First-principles data

Within r2SCAN+rVV10, InYTe2 (P2/m) is found to have a shear modulus of 14.2 GPa, an elastic modulus (E) of 36.8 GPa, a Poisson coefficient of 0.29, a density of 5.54 g/cm^3, a hydrostatic bulk modulus of 29.2 GPa and a universal anisotropy of 1.8. Within r2SCAN meta-GGA, Zn4Au2Ag (R-3m) (remark: metallic, and in good metals electrons carry most of the heat) is found to have a carrier thermal conductivity at 300 K according to the Wiedemann–Franz law of 76 W m-1 K-1, a ratio of bulk modulus to shear modulus of 4.58, a compressional wave velocity of 3.57 km s⁻¹, a transverse sound velocity of 1.47 km s⁻¹, a Debye sound velocity v_D of 1.66 km s⁻¹, a Debye temperature (Θ_D) of 194 K and an amorphous limit of the lattice thermal conductivity of 0.56 W m-1 K-1. VSe4I (C2/c) was studied in r2SCAN+rVV10, where its ΔH_f equals -0.43 eV atom⁻¹. Within r2SCAN meta-GGA, SnPdEr (Pnma) is found to have an optical dielectric constant (real part, 633 nm) of 0.06 and an imaginary permittivity ε″ at 633 nm of 14. SnRuCa4 (C2/c) was studied in r2SCAN meta-GGA, where its average Bader volume of Ca equals 17.7 Å^3, its average Bader volume of Ru equals 40.3 Å^3 and its average Bader volume of Sn equals 64.8 Å^3. FeMg3Si2O8 (P21/c) was studied in r2SCAN+U, where its electron band mass equals 19.00 m₀. Within r2SCAN meta-GGA, CuSb2S4 (Fd-3m) is found to have a CIELAB lightness L* of 70, an a* of 2, a b* coordinate in CIELAB colour space of -6 and a C* value in CIELAB color space of 6. SnAgTeSe4 (Imma) was studied in r2SCAN+rVV10, where its plasma energy equals 2.41 eV, its Fermi-surface rms average of v_F equals 4.04 ×10⁵ m/s, its bulk resistivity × electron mean free path equals 36.0 ×10⁻¹⁶ Ω m², its minimum unscreened plasma frequency equals 1.76 eV, its maximum plasma frequency equals 3.22 eV and its ρ_0λ along the best axis equals 20.1 ×10⁻¹⁶ Ω m². Within r2SCAN meta-GGA, Zn5Sr (Cmcm) is found to have a N_4d(E_F) of Sr in states/(eV·Sr atom) of 0.72 and a N_3d(E_F) of Zn in states/(eV·Zn atom) of 0.007. Ga4HfSc (Immm) was studied in r2SCAN meta-GGA, where its 4p-projected electron count per Ga site in the occupied bands equals 2.3 and its occupied Ga 4p band center relative to the Fermi level equals -4.17 eV. Within r2SCAN meta-GGA, Cr3Mg2YS8 (R-3m) is found to have a ΔH_f of -1.43 eV atom⁻¹. Y2Pd3Al5 (Ibam) was studied in r2SCAN meta-GGA, where its ρ × λ (worst axis) equals 47.0 ×10⁻¹⁶ Ω m². Within HSE06 hybrid DFT, U2ScK3Se6 (C2/m) is found to have a calculated band gap E_g of 0.89 eV. RbHPo (Amm2) was studied in r2SCAN+rVV10, where its optical reflectivity R at 450 nm equals 39 %, its optical reflectivity R at 550 nm equals 41 %, its optical reflectivity R at 633 nm equals 40 % and its optical reflectivity R at 650 nm equals 40 %. Al3ZnAg4La2 (P-4m2) was studied in r2SCAN meta-GGA, where its cell volume per atom equals 21.3 Å^3/atom. TcRb2I5Br (I4mm) was studied in r2SCAN+rVV10, where its average Bader volume of Rb equals 30.2 Å^3, its average Bader volume of Tc equals 15.5 Å^3, its average Bader volume of I equals 46.0 Å^3 and its average Bader volume of Br equals 39.0 Å^3.